r2SCAN+U run on Rb2Ni2F9 in Cm, No. 8 finished: calculated band gap = 0.52 eV
G0W0 from HSE06 run on CdNiF4 in P2/c, No. 13, start: HSE06 finished: band gap by G0W0 from HSE06 = 6.38 eV, least direct gap within one spin by G0W0 from HSE06 = 6.41 eV, splitting of the conduction edge between the spins by G0W0 from HSE06 = 0.00 eV, splitting of the valence edge between the spins by G0W0 from HSE06 = 0.00 eV